r2SCAN+rVV10 gives wurtzite AlN alloyed with Ga at 33.3% of the cation sites (relaxed lattice parameters and positions (zero stress), one Al32Ga16N48 SQS, no configurational averaging) an Al effective coordination number of 4.0, a mean bond length at Al sites of 1.891 Å, a Ga effective coordination number of 4.0, a mean bond length at Ga sites of 1.942 Å, a N effective coordination number of 4.0 and a mean bond length at N sites of 1.906 Å.
r2SCAN+rVV10 predicts that Mg-Ta co-doped h-BN-like AlN (33.3% Mg, 16.7% Ta of cation sites), constrained to be planar (relaxed lattice parameters and positions (zero stress), one Al24Mg16Ta8N48 SQS, no configurational averaging) has an Al effective coordination number of 4.5, a mean bond length at Al sites of 1.967 Å, a Ta effective coordination number of 4.7, a mean bond length at Ta sites of 2.010 Å, a Mg effective coordination number of 4.8 and a mean bond length at Mg sites of 2.095 Å.
r2SCAN+rVV10 predicts that cubic rocksalt (B1) Al0.75Sc0.25N with 12.5% lutetium substitution on the cation sublattice (relaxed lattice parameters and positions (zero stress), one Al30Sc12Lu6N48 SQS, no configurational averaging) has an Al effective coordination number of 5.7, a mean bond length at Al sites of 2.078 Å, a Sc effective coordination number of 5.9, a mean bond length at Sc sites of 2.181 Å, a Lu effective coordination number of 5.9 and a mean bond length at Lu sites of 2.230 Å.
r2SCAN+rVV10 gives wurtzite Al0.75Sc0.25N alloyed with B at 2.08% of the cation sites (relaxed lattice parameters and positions (zero stress), one Al35Sc12BN48 SQS, no configurational averaging) an Al effective coordination number of 4.0, a mean bond length at Al sites of 1.900 Å, a Sc effective coordination number of 4.0, a mean bond length at Sc sites of 2.072 Å, a B effective coordination number of 3.9 and a mean bond length at B sites of 1.663 Å.
r2SCAN+rVV10 gives rock salt AlN with Ca on 16.7% of the cation sites and Ta on 8.33% of the cation sites (stress-free, one quasi-random Al36Ca8Ta4N48 cell) an Al effective coordination number of 5.2, a mean bond length at Al sites of 2.033 Å, a Ta effective coordination number of 5.7, a mean bond length at Ta sites of 2.080 Å, a Ca effective coordination number of 5.8 and a mean bond length at Ca sites of 2.300 Å.
r2SCAN+rVV10 gives wurtzite Al0.83Sc0.17N alloyed with In at 16.7% of the cation sites (relaxed lattice parameters and positions (zero stress), one Al32Sc8In8N48 SQS, no configurational averaging) an Al effective coordination number of 4.0, a mean bond length at Al sites of 1.907 Å, an In effective coordination number of 4.0, a mean bond length at In sites of 2.125 Å, a Sc effective coordination number of 4.0 and a mean bond length at Sc sites of 2.078 Å.
r2SCAN+rVV10 gives wurtzite AlN alloyed with Y at 16.7% of the cation sites ((0001) epitaxial film, -1% biaxial strain, alloy modeled by one Al40Y8N48 SQS) an Al effective coordination number of 4.0, a mean bond length at Al sites of 1.899 Å, an Y effective coordination number of 4.0, a mean bond length at Y sites of 2.198 Å, a N effective coordination number of 3.7 and a mean bond length at N sites of 1.915 Å.
r2SCAN+rVV10 gives zinc blende AlN with Cr on 41.7% of the cation sites (stress-free, one quasi-random Al28Cr20N48 cell) (remark: an electronic state is unsure) an Al effective coordination number of 4.0, a mean bond length at Al sites of 1.887 Å, a Cr effective coordination number of 4.0, a mean bond length at Cr sites of 1.942 Å, a N effective coordination number of 4.0 and a mean bond length at N sites of 1.907 Å.